NaGaBr4 (space group Cmcm) / PET-OMAD-S+D3(BJ) (machine-learned potential) / energy of formation: -1.29 eV per atom